First-principles data

hexagonal S2Se2TaW (P-6m2) by PBE+D3(BJ) => density 8.425 g/cm³, mean distance to the nearest neighbour 2.501 Å, lattice constant a 3.291 Å, lattice constant c 12.33 Å, mean distance from the Ta site to its 6 nearest neighbours 2.464 Å
HfO2S3SeZr, two-dimensional (2D) nanosheet, +1% in-plane biaxial strain by PBEsol (remark: doubtful) => electron affinity 4.28 eV
rhombohedral AlBi2FeO6 (R3), -1.5% strain along [0001], no Poisson relaxation by PBEsol (remark: not the ground state) => mean distance to the nearest neighbour 1.998 Å, shortest distance from Al to its first shell of neighbours 1.882 Å, longest distance from Al to its first shell of neighbours 1.960 Å
Ag2Cu3 (R-3m) by EAM (force field) => volume 14.4 Å³ per atom
trigonal Mg3PSb (P3m1), at a pressure of 2 GPa by r2SCAN+rVV10 => calculated smallest direct gap 1.326 eV
monoclinic O8TaTi2V (Cm) by r2SCAN+rVV10 => net moment 0.17 μB per atom
cubic BaFeH6Zn (F-43m) by SevenNet-0 (machine-learned potential) => volume 11.0 Å³ per atom
hexagonal silicon (P63/mmc) by PBE+SOC (remark: doubtful) => mean Fermi velocity 14.13 10⁵ m/s
B3 aluminum phosphide, -1.6% isotropic strain within the (111) plane by WC => hole mass (harmonic mean over directions) 0.350 m_e
trigonal HgS3Zn2 (P3m1), +1% isotropic strain within the (0001) plane by SCAN => mean electron mass 0.14 electron masses
3C-germanium carbide, -1% isotropic strain within the (001) plane by GFN1-xTB (tight binding) => volume 12.3 Å³ per atom
orthorhombic O2SZn3 (Cmc21), +1.5% biaxial strain in (001), no Poisson relaxation by HSE06@PBE (remark: doubtful: the step to a band edge, which was taken from another method's bands, may not hold here) => calculated band gap 2.54 eV
orthorhombic O4TaV (Cmc21), at a pressure of 10 GPa by WC => largest spin moment on one atom 1.820 μB
MgCu2-type BaPd2 by PBEsol (remark: without LO-TO splitting) => top optical phonon 201 cm⁻¹
CaF2 (Fm-3m), -1% biaxial strain in the (111) plane by PBE => hole mass (harmonic mean over directions) 1.966 m_e, energy relative to the unstrained cell 1.125 meV/atom, mean in-plane stress, positive in tension -1.199 GPa
tetragonal Ba2O6SnTi (P4/mmm), -2.25% biaxial strain in (001), no Poisson relaxation by LDA => calculated smallest direct gap 3.151 eV
tetragonal CuNi3 (I4/mmm), +1.5% uniaxial deformation along [110] by MEAM (force field) => energy relative to the unstrained cell 1.600 meV/atom, uniaxial stress, positive in tension 2.982 GPa
InGaPAs (P-4m2), +0.75% biaxial strain in the (001) plane by GFN1-xTB (tight binding) => volume 24.7 Å³ per atom
L12 MnPd3 (Pm-3m) by r²SCAN => net moment 1.23 μB per atom
orthorhombic GeSn5 (F222) by PBE => density of states within about 0.2 eV of the Fermi level 0.431 states/eV per atom
monoclinic GeHfO6Si (P2) by PBEsol => mean electron mass 0.64 electron masses
InAl3Se6 (Cm) by r²SCAN (remark: doubtful) => mean electron mass 0.14 electron masses
wurtzite AlN (P63mc), -0.5% uniaxial strain along [0001] by PBEsol => static permittivity 8.6 [experiment: unstrained AlN (hexagonal, P63mc): static permittivity 8.9 (at 1 MHz)]
tetragonal AuLa2Mn3Si4 (P-4m2) by LDA (remark: doubtful) => net moment 0.54 μB per atom